GGA-PBEsol gives Ba2SiAl (space group R3m) an elastic stiffness coefficient c13 of 5.06 GPa, an elastic stiffness coefficient c33 of 30.07 GPa, an elastic stiffness coefficient c44 of 3.06 GPa, an isotropically averaged Drude plasma energy of 3.505 eV, a basal-plane Drude plasma energy ħω_p of 3.976 eV and a free-carrier plasma energy in the c direction of 2.289 eV. HSE06 hybrid DFT gives BeMg4SSe4 (space group R3m) an elastic stiffness coefficient c13 of 35.37 GPa, an elastic stiffness coefficient c33 of 106.4 GPa, an elastic stiffness coefficient c44 of 16.04 GPa, an isotropic Poisson ratio (VRH) of 0.338, a longitudinal sound velocity vl (polycrystalline) of 5.044 km/s and a transverse elastic wave velocity in the polycrystal of 2.493 km/s. rVV10+SOC predicts that TlMgAsCl6 (space group P312) has an elastic stiffness coefficient c13 of 17.71 GPa, an elastic stiffness coefficient c33 of 19.01 GPa, an elastic stiffness coefficient c44 of 10.59 GPa, an isotropic Poisson ratio (VRH) of 0.340, a longitudinal sound velocity vl (polycrystalline) of 3.124 km/s and a transverse elastic wave velocity in the polycrystal of 1.540 km/s. GGA-PBEsol gives Zn2ZrGe (space group P4/mmm) an elastic stiffness coefficient c13 of 73.58 GPa, an elastic stiffness coefficient c33 of 163.4 GPa, an elastic stiffness coefficient c44 of 66.26 GPa, an isotropically averaged Drude plasma energy of 6.093 eV, a basal-plane Drude plasma energy ħω_p of 6.234 eV and a free-carrier plasma energy in the c direction of 5.801 eV.